First-principles data

V4W (space group R-3m), at 4.5 GPa by r2SCAN meta-GGA -> ΔV/V0 -1.982 %
MgCdS2 (space group P4/mmm, no. 123), at 12 GPa by HSE06 hybrid DFT -> ΔV/V0 -10.90 %
In3Al4P4As3 (space group R3m, no. 160), at 1.5 GPa by HSE06 hybrid DFT -> ΔV/V0 -1.921 %
TaNb4N5 (space group R-3m), at 6 GPa by r2SCAN meta-GGA -> ΔV/V0 -1.761 %
Y3TiCo8 (space group R3m, no. 160), at 2.5 GPa by r2SCAN meta-GGA (remark: doubtful) -> ΔV/V0 -1.932 %
C12H11Cl3CoN6 (space group P-1, no. 2), at 2 GPa by r2SCAN+D3(BJ) -> ΔV/V0 -10.43 %
Pt3Pd2Cu (space group P-3m1, no. 164), at 9 GPa by r2SCAN meta-GGA -> ΔV/V0 -3.590 %
CsLuCl2Br2 (space group R3m, no. 160), at 1 GPa by r2SCAN meta-GGA -> ΔV/V0 -3.657 %
SiGe4 (space group R-3m, no. 166), at 1.5 GPa by HSE06 hybrid DFT -> ΔV/V0 -1.868 %
PF3 (space group P6_3, no. 173), at 4 GPa by rev-vdW-DF2 -> ΔV/V0 -25.86 %
Ta2AlC MAX phase (space group P63/mmc), at 5 GPa by r2SCAN meta-GGA -> ΔV/V0 -2.275 %
Ag3Cu2NiSn2 (space group R3m, no. 160), at 16 GPa by r2SCAN meta-GGA -> ΔV/V0 -10.37 %
In5Ga2As2Sb5 (space group R3m), at 2 GPa by r2SCAN meta-GGA -> ΔV/V0 -3.666 %
Pb5S2SeTe2 (space group I4mm), at 2 GPa by HSE06 hybrid DFT -> ΔV/V0 -5.129 %
MnNi5Ga4 (space group P4/mmm, no. 123), at 5 GPa by r2SCAN meta-GGA -> ΔV/V0 -2.738 %
ScPb2TaO6 (space group P4/mmm), at 16 GPa by r2SCAN meta-GGA -> ΔV/V0 -7.424 %
C3H12GaN (space group R3m), at 2 GPa by HSE06+D3 -> ΔV/V0 -13.05 %
LaAlP2O6 (space group R-3m, no. 166), at 5 GPa by HSE06 hybrid DFT -> ΔV/V0 -3.366 %
SrAuAl2Ge (space group I4mm, no. 107), at 0.5 GPa by r2SCAN meta-GGA -> ΔV/V0 -0.645 %
BaCeCo2O6 (space group P4/mmm), at 6 GPa by DFT (PBEsol) -> ΔV/V0 -3.527 %
NiAs-type NbS, at 7.5 GPa by r2SCAN meta-GGA -> ΔV/V0 -3.670 %
PbSi7C3Ge5 (space group R3m, no. 160), at 4 GPa by r2SCAN meta-GGA -> ΔV/V0 -3.850 %
Nb5CN4 (space group R-3m, no. 166), at 1.5 GPa by r2SCAN meta-GGA -> ΔV/V0 -0.472 %
BaOsF6 (space group R-3m), at 5 GPa by HSE06 hybrid DFT -> ΔV/V0 -7.528 %
CO2 (space group Pnma, no. 62), at 2 GPa by HSE06+D3 -> ΔV/V0 -15.45 %
As8Te3 (space group R-3m, no. 166), at 1 GPa by r2SCAN+D3(BJ) -> ΔV/V0 -2.529 %
Ti4CoCu8Al3 (space group P4/mmm), at 4 GPa by r2SCAN meta-GGA -> ΔV/V0 -2.646 %
WPt5 (space group P4/mmm, no. 123), at 20 GPa by r2SCAN meta-GGA -> ΔV/V0 -5.944 %
TiMn2Se6 (space group P-3m1, no. 164), at 2 GPa by r2SCAN+rVV10 -> ΔV/V0 -5.191 %
Ba2YAgO4 (space group P4/mmm, no. 123), at 20 GPa by HSE06 hybrid DFT -> ΔV/V0 -15.88 %
In3GaAs4 (space group I4/mmm, no. 139), at 2 GPa by r2SCAN meta-GGA -> ΔV/V0 -2.524 %
ScCo2C (space group P6_222, no. 180), at 2.5 GPa by r2SCAN meta-GGA -> ΔV/V0 -1.173 %